DFT results

When cubic antiperovskite Ca3AuN is calculated with HSE03+SOC, the theoretical VBM–CBM gap is 0.00 eV.
When Pt$_{2}$Rh (P$\bar{3}$m1, #164) is calculated with HSE12, the theoretical VBM–CBM gap is 0.00 eV.
We ran vdW-DF3-opt1 on Cd$_{4}$ZnSeTe$_{4}$ (I$\bar{4}$m2, #119) (-0.75% biaxial strain in the (001) plane) and found that its theoretical VBM–CBM gap is 0.44 eV.
We ran WC on CdGaSbTe (R3m, #160) (on the lattice of HgGaSbTe) and found that its theoretical VBM–CBM gap is 0.00 eV.